Q: What does PBEsol give for Pb6S5Se (C2/m)?
A: The volume is 26.2 Å³/atom.

Q: What does PBEsol give for Cs2ZnCl4F (P4/mmm)?
A: The volume is 29.4 Å³/atom.

Q: What does PBEsol give for HfZr2Ru3 (P-3m1)?
A: The volume is 16.7 Å³/atom.

Task: estimate the r²SCAN result for RbLiZnS2 (I-4m2).
Answer: volume 21.6 Å³/atom

Q: What does HSE06 give for NaLiTiTeO6 (R3)?
A: The volume is 12.1 Å³/atom.

Task: estimate the PET-OMat-S (machine-learned potential) result for L12 Ni3Ge (Pm-3m).
Answer: volume 11.4 Å³/atom

Task: estimate the HSE06 result for BaScCuSe3 (P21/m).
Answer: volume 25.1 Å³/atom

Q: What does r²SCAN give for Hg2Mg2SSe3 (Cm)?
A: The volume is 27.0 Å³/atom.

Q: What does PBEsol give for RbNa2ReO4 (I-4)?
A: The volume is 16.6 Å³/atom.

Task: estimate the PBEsol result for SrCaO6 (C2).
Answer: volume 13.0 Å³/atom

Task: estimate the PBEsol result for Ni5Pt3Sn8 (C2/m).
Answer: volume 18.1 Å³/atom

Task: estimate the PBEsol result for Mg4PdAu2 (R-3m).
Answer: volume 18.4 Å³/atom